DFT results

hydroxylated (0001) surface of hexagonal La$_{2}$O$_{3}$ with 10.0 OH groups per nm², surface O atom (bonded to 2 H and 2 La; donating an H bond to Cl, donating an H bond to O; 0.2 Å above the adsorbate-free surface's top heavy atom) beside intact adsorbed HfCl4, areal coverage of 0.83 per square nanometer / r2SCAN+rVV10 (remark: one of several forms of this termination; the surface is metastable, as it has a lower form; a bond of the surface opens) / O-H bond length (min) 0.97 angstrom / longest O–H bond length 1.03 angstrom / O-La bond length (min) 2.55 angstrom / longest O–La bond length 2.80 angstrom / H···O hydrogen-bond length (as donor) 1.50 angstrom / H···Cl hydrogen-bond length (as donor) 2.18 angstrom